Calculated properties

The reaction S-S + H2O → S-OH + H-S of one molecule with one S-S bond in GeS2 glass (one 2.06 Å S–S bond picked for a low transition state, attacked S bonded to 1 S and 1 Ge, leaving S bonded to 1 S and 1 Ge at 106° to the bond) was studied in PBE0-D3(BJ) on r²SCAN+rVV10 geometries (remark: barely checked against measurements; a learned potential made the glass; other bonds change too; probably about 0.2 eV too low, to judge by coupled cluster on molecules), where its reaction barrier measured from the free molecule and the empty glass equals 2.07 eV and its reaction barrier measured from the molecule's most stable state beside the bond equals 2.35 eV.
The reaction Si-CH3 + HBr → Si-Br + CH4 of one molecule with one Si-CH3 bond in amorphous SiC:H with a hydrogen content of 42 at.% (simulation cell Si40C44H60) (one 1.87 Å Si–C bond chosen for a low transition state, attacked Si bonded to 1 H and 3 C, leaving C bonded to 3 H and 1 Si at 107°, 112° and 114° to the bond) was studied in r²SCAN on r²SCAN+rVV10 geometries (remark: barely checked against measurements; the glass is a bond-switching model; probably about 0.2 eV too low, to judge by coupled cluster on molecules; a higher saddle may lie on the way), where its reaction barrier measured from the free molecule and the empty glass equals 1.09 eV and its reaction barrier measured from the molecule's most stable state beside the bond equals 0.70 eV.
Within PBE0-D3(BJ) on r²SCAN+rVV10 geometries, the reaction Si-C + HCl → Si-Cl + H-C of one molecule with one Si-C bond in amorphous SiOCN containing 11 atomic percent hydrogen (modeled as Si40O40N18C10H14) (site selected as typical, Si–C distance 1.88 Å, first shell of 2 O and 2 C for the attacked Si, 2 H and 2 Si for the leaving C, Si–C–neighbor angles 106°, 107°, 120°) (remark: barely checked against measurements; the glass is a bond-switching model; probably about 0.2 eV too low, to judge by coupled cluster on molecules) is found to have a reaction barrier measured from the free molecule and the empty glass of 1.61 eV and a reaction barrier measured from the molecule's most stable state beside the bond of 2.07 eV.
The etch step (*Si)2(*SiCl)Si• + Cl2(g) → (*Si)2(*SiCl)SiCl + Cl(g) (the dangling bond taking Cl from Cl2) on chlorine-passivated Si(100)-2×1 surface with one chlorine atom on each dimer atom (simulation cell of 1.18 nm²) was studied in rev-vdW-DF2//r²SCAN+rVV10 (remark: r2SCAN+rVV10 missed its lab check on barriers; a higher saddle may lie on the way; semilocal DFT tends to lower or remove radicals' barriers; without the halogen atom's spin-orbit coupling), where its ΔE‡ measured from the separated reactants equals -0.27 eV.
Within r²SCAN on r²SCAN+rVV10 geometries, the reaction Al-O + HCl → Al-Cl + H-O of one molecule with one Al-O bond in Al2SiO5 glass (one scissile bond of 1.92 Å selected for a low-lying transition state, with 5 O around the target Al and 3 Al around the leaving O, whose other bonds are at 124° and 127° to it) (remark: barely checked against measurements; a learned potential made the glass; probably about 0.2 eV too low, to judge by coupled cluster on molecules; the search is unsure in glasses with a metal) is found to have a reaction barrier measured from the free molecule and the empty glass of 0.02 eV and a reaction barrier measured from the molecule's most stable state beside the bond of 0.35 eV.
Within PBE0-D3(BJ) on r²SCAN+rVV10 geometries, the reaction Si-CH3 + H2S → Si-SH + CH4 of one molecule with one Si-CH3 bond in porous organosilicate glass (SiCOH) with two methyl groups to three Si (modelled as Si27C18O45H54) (at one 1.84 Å bond picked as typical, with the attacked Si bonded to O at 1.62, O at 1.62, O at 1.64 and C at 1.84 Å, and the leaving C to H at 1.09, H at 1.09, H at 1.10 and Si at 1.84 Å at angles of 111°, 111° and 111° to the bond) (remark: barely checked against measurements; the glass is a bond-switching model; probably about 0.2 eV too low, to judge by coupled cluster on molecules) is found to have a reaction barrier measured from the free molecule and the empty glass of 2.27 eV and a reaction barrier measured from the molecule's most stable state beside the bond of 2.63 eV.
Within r²SCAN on r²SCAN+rVV10 geometries, the reaction Si-O + H2S → Si-SH + H-O of one molecule with one Si-O bond in amorphous organosilicate dielectric (SiCOH) with a CH2 bridge fraction of 0.25 (model composition Si32C16O48H32) (search over bonds of this kind, lowest result) (remark: barely checked against measurements; the glass is a bond-switching model; probably about 0.2 eV too low, to judge by coupled cluster on molecules) is found to have a reaction barrier measured from the free molecule and the empty glass of 1.74 eV.
Within r²SCAN on r²SCAN+rVV10 geometries, the reaction Nb-O + H2 → Nb-H + H-O of one molecule with one Nb-O bond in Nb2O5 glass (one scissile bond of 3.99 Å selected for a low-lying transition state, with 6 O around the target Nb and 2 Nb around the leaving O, whose other bonds are at 55° and 167° to it) (remark: barely checked against measurements; a learned potential made the glass; other bonds change too; probably about 0.2 eV too low, to judge by coupled cluster on molecules; the search is unsure in glasses with a metal; reducing the cations instead may be far more favourable; the attacked bond doesn't fully break; counted from a lower form of the glass) is found to have a reaction barrier measured from the free molecule and the empty glass of 0.77 eV.
The reaction Ge-Se + H2O → Ge-OH + H-Se of one molecule with one Ge-Se bond in GeSe glass (one selected typical bond of 2.37 Å, first shell of 2 Se and 2 Ge around the attacked Ge and 2 Ge around the departing Se, whose bond angle is 107°) was studied in r²SCAN on r²SCAN+rVV10 geometries (remark: barely checked against measurements; a learned potential made the glass; probably about 0.2 eV too low, to judge by coupled cluster on molecules; the highest of 2 saddles), where its reaction barrier measured from the free molecule and the empty glass equals 1.69 eV.
Within r²SCAN+rVV10, the reaction Si-O + HBr → Si-Br + H-O of one molecule with one Si-O bond in F-doped silicon oxide (SiOF) with 7 at.% F (amorphous Si36F8O68 model) (one bond picked for low TS energy, r = 1.62 Å, attacked Si coordination: 1 F + 3 O, leaving O coordination: 2 Si, angle at leaving atom: 133°) (remark: barely checked against measurements; the glass is a bond-switching model; probably about 0.2 eV too low, to judge by coupled cluster on molecules) is found to have a reaction barrier measured from the free molecule and the empty glass of 0.95 eV and a reaction barrier measured from the molecule's most stable state beside the bond of 1.33 eV.
The reaction Si-O + NH3 → Si-NH2 + H-O of one molecule with one Si-O bond in low-density non-crystalline SiO2 (single typical site: bond length 1.63 Å, Si under attack with 4 O neighbors, departing O with 2 Si neighbors and a bond angle of 136°) was studied in rev-vdW-DF2 on r²SCAN+rVV10 geometries (remark: barely checked against measurements; the glass is a bond-switching model; probably about 0.2 eV too low, to judge by coupled cluster on molecules), where its reaction barrier measured from the free molecule and the empty glass equals 1.59 eV and its reaction barrier measured from the molecule's most stable state beside the bond equals 1.54 eV.
The reaction La-O + H2 → La-H + H-O of one molecule with one La-O bond in LaAlO3 glass (one La–O bond (2.4 Å, chosen for a low saddle-point energy), La under attack 7-fold coordinated by O, leaving O shared by 1 Al and 2 La at 102° and 125° to the bond) was studied in r²SCAN on r²SCAN+rVV10 geometries (remark: barely checked against measurements; a learned potential made the glass; probably about 0.2 eV too low, to judge by coupled cluster on molecules; the search is unsure in glasses with a metal), where its reaction barrier measured from the free molecule and the empty glass equals 0.51 eV and its reaction barrier measured from the molecule's most stable state beside the bond equals 0.11 eV.
The reaction As-As + HF → As-F + H-As of one molecule with one As-As bond in amorphous As2Se3 (mean over 3 typical bonds) was studied in rev-vdW-DF2 on r²SCAN+rVV10 geometries (remark: barely checked against measurements; a learned potential made the glass; probably about 0.2 eV too low, to judge by coupled cluster on molecules; at some sites a higher saddle may lie on the way), where its reaction barrier measured from the free molecule and the empty glass equals 1.34 eV and its reaction barrier measured from the molecule's most stable state beside the bond equals 1.56 eV.
The reaction Sn-O + H2 → Sn-H + H-O of one molecule with one Sn-O bond in amorphous ZnSnO3 (at one 1.96 Å bond picked for a low product, with the attacked Sn bonded to 5 O, and the leaving O to 1 Sn and 2 Zn at angles of 110° and 112° to the bond) was studied in r²SCAN+rVV10 (remark: barely checked against measurements; a learned potential made the glass; other bonds change too; probably about 0.2 eV too low, to judge by coupled cluster on molecules; the search is unsure in glasses with a metal; reducing the cations instead may be far more favourable; the attacked bond doesn't fully break), where its reaction barrier measured from the free molecule and the empty glass equals 1.53 eV and its reaction barrier measured from the molecule's most stable state beside the bond equals 0.93 eV.
The reaction Si-CH3 + H2S → Si-SH + CH4 of one molecule with one Si-CH3 bond in amorphous organosilicate dielectric (SiCOH) containing one -CH3 group per silicon atom (simulated as Si22C22O33H66) (typical bond of 1.84 Å, Si under attack with bonds to O at 1.62, 1.63, 1.63 Å and to C at 1.84 Å, leaving C bonded to 3 H and 1 Si, making 111°, 111° and 111° with the bond) was studied in r²SCAN+rVV10 (remark: barely checked against measurements; the glass is a bond-switching model; probably about 0.2 eV too low, to judge by coupled cluster on molecules), where its reaction barrier measured from the free molecule and the empty glass equals 2.31 eV and its reaction barrier measured from the molecule's most stable state beside the bond equals 2.57 eV.
The reaction Se-Se + HCl → Se-Cl + H-Se of one molecule with one Se-Se bond in GeSe2 glass (at one 2.4 Å bond picked for a low transition state, with the attacked Se bonded to 1 Ge and 1 Se, and the leaving Se to 1 Ge and 1 Se at an angle of 94° to the bond) was studied in r²SCAN on r²SCAN+rVV10 geometries (remark: barely checked against measurements; a learned potential made the glass; probably about 0.2 eV too low, to judge by coupled cluster on molecules; the highest of 2 saddles), where its reaction barrier measured from the free molecule and the empty glass equals 1.63 eV and its reaction barrier measured from the molecule's most stable state beside the bond equals 1.22 eV.
The reaction Al-N + H2 → Al-H + H-N of one molecule with one Al-N bond in Al3O3N glass (cleavage of one 2.04 Å bond chosen for a low-lying transition state, between an attacked Al bonded to 1 O and 3 N and a leaving N bonded to 4 Al at 107°, 110° and 112° to the cleaved bond) was studied in r²SCAN+rVV10 (remark: barely checked against measurements; a learned potential made the glass; other bonds change too; probably about 0.2 eV too low, to judge by coupled cluster on molecules; the search is unsure in glasses with a metal), where its reaction barrier measured from the free molecule and the empty glass equals 1.23 eV and its reaction barrier measured from the molecule's most stable state beside the bond equals 0.56 eV.
Within rev-vdW-DF2//r²SCAN+rVV10, the reaction PH3(g) → PH2* + H* (dissociative adsorption) at neighbouring atoms of two dimers in one row (bare Ge and bare Ge) on 2×1-reconstructed clean Si(001) (A = 2.36 nm² per surface cell) (remark: r2SCAN+rVV10 missed its lab check on barriers; a state with two lone dangling bonds may have a lower, spin-polarized form) is found to have an apparent barrier referenced to separated reactants of -0.25 eV and a reverse barrier of 0.79 eV.
The reaction Hf-O + H2 → Hf-H + H-O of one molecule with one Hf-O bond in Hf2Si2O5N2 glass (one scissile bond of 2.21 Å selected for a low-lying transition state, with 6 O around the target Hf and 3 Hf around the leaving O, whose other bonds are at 99° and 137° to it) was studied in PBE0-D3(BJ) on r²SCAN+rVV10 geometries (remark: barely checked against measurements; a learned potential made the glass; other bonds change too; probably about 0.2 eV too low, to judge by coupled cluster on molecules; the search is unsure in glasses with a metal; the attacked bond doesn't fully break; a higher saddle may lie on the way), where its reaction barrier measured from the free molecule and the empty glass equals 0.68 eV and its reaction barrier measured from the molecule's most stable state beside the bond equals 0.93 eV.
The etch step *NH + HCl(g) → Cl (on 2 W) + *NH-H (HCl splitting its H-Cl bond; once the site has reacted with 1 HCl) on bare tetragonal W2N(001), of the β-Mo2N type (1.46 nm² cell) was studied in r²SCAN+rVV10 (remark: not checked against measurements; a barrierless path may exist; a higher saddle may lie on the way; a lower path may exist; the reference surface relaxed to a lower form; the saddle covers only a later part of the step; the surface is metastable, as it has a lower form), where its energy of the TS referenced to the separated reactants equals -1.26 eV.
The etch step (*N)2SiF2 + HF(g) + H2O(g) → (*N)SiF3 + *NH + H2O(g) (HF breaking the Si-N back bond, with H2O as the proton's relay; once the site has reacted with 1 HF) on Si3N4 (amorphous, surface NH2: 4.3 nm⁻², surface NH: 4.3 nm⁻²) (at the silicon atom that originally has 1.59 and 1.60 Å Si-F bonds and 1.71 and 1.73 Å Si-N bonds, losing the 1.71 Å bond, 1.16 nm² per cell) was studied in r²SCAN+rVV10 (remark: this method missed its lab check on barriers; its edge-sharing tetrahedra may be unusually reactive; one patch of a glass that a learned potential made; one site of one small amorphous model; the surface is metastable, as it has a lower form), where its ΔE‡ measured from the separated reactants equals 0.03 eV and its energy barrier for the back reaction from the adsorbed product complex equals 1.47 eV.
The reaction B-O + CH3OH → B-OCH3 + H-O of one molecule with one B-O bond in borophosphosilicate glass with three B and two P to 14 Si (modelled as Si28B6P4O75) (at one 1.36 Å bond picked as typical, with the attacked B bonded to 3 O, and the leaving O to 1 B and 1 Si at an angle of 139° to the bond) was studied in r²SCAN+rVV10 (remark: barely checked against measurements; the glass is a bond-switching model; probably about 0.2 eV too low, to judge by coupled cluster on molecules), where its reaction barrier measured from the free molecule and the empty glass equals 1.20 eV.
The reaction CoCp(CO)2 → Co(C5H5)(CO)* + CO* (dissociative adsorption) on bare TiN(100) (1.16 nm² cell) was studied in r²SCAN+rVV10 (remark: this method missed its lab check on barriers), where its apparent barrier referenced to separated reactants equals -1.04 eV and its reverse barrier equals 0.03 eV.
Within r²SCAN on r²SCAN+rVV10 geometries, the reaction Si-H + HCl → Si-Cl + H2 of one molecule with one Si-H bond in hydrogenated a-Si containing 10 atomic percent hydrogen (represented by H12Si108) (search over bonds of this kind, lowest result) (remark: barely checked against measurements; a learned potential made the glass; some cells of the glass have a lower form; probably about 0.2 eV too low, to judge by coupled cluster on molecules; a higher saddle may lie on the way) is found to have a reaction barrier measured from the free molecule and the empty glass of 0.89 eV.